{"compound": "Zn6HfSrGe3", "space_group": "P-6", "method": "PBEsol", "length of lattice vector a [Å]": 7.473, "cell parameter along the c axis [Å]": 3.974, "calculated density [g cm⁻³]": 7.571, "average nearest-neighbor distance ⟨dNN⟩ [Å]": 2.605, "smallest first-neighbour distance of zinc [Å]": 2.505, "d_max from Zn to its first coordination shell [Å]": 2.954}
{"compound": "TiSi2O6", "space_group": "C222", "system": "+1.5% biaxial strain in the (001) plane", "method": "PBEsol", "length of lattice vector a [Å]": 5.233, "unit cell dimension b [Å]": 9.575, "cell parameter along the c axis [Å]": 5.714, "calculated density [g cm⁻³]": 2.320, "average nearest-neighbor distance ⟨dNN⟩ [Å]": 1.647, "smallest first-neighbour distance of titanium [Å]": 1.805}
{"compound": "GaIn5N6", "space_group": "Cm", "system": "-1.6% [001] uniaxial strain", "method": "LDA", "length of lattice vector a [Å]": 12.71, "unit cell dimension b [Å]": 3.449, "cell parameter along the c axis [Å]": 8.043, "calculated density [g cm⁻³]": 7.091, "average nearest-neighbor distance ⟨dNN⟩ [Å]": 2.060, "smallest first-neighbour distance of nitrogen [Å]": 1.950}
{"compound": "TiCu2Au", "space_group": "F-43m", "method": "PBE", "length of lattice vector a [Å]": 6.166, "calculated density [g cm⁻³]": 10.54, "average nearest-neighbor distance ⟨dNN⟩ [Å]": 2.670}